Calculated properties

The (100) face of ZnBe3O4 (I-42m, tetragonal) (10.0 Å slab) was studied in r2SCAN+D3(BJ)-ATM, where its ionization potential equals 7.01 eV.

Within DFT (r2SCAN), Nb-site Ti (TiNb) in Nb3Sb2Te5 (I-43m, cubic) (1-in-12 replacement) is found to have an a of 9.893 angstrom, a mean dopant-site bond length (CN = 9) of 2.930 angstrom and a relative variation of the volume per atom of -0.052 %.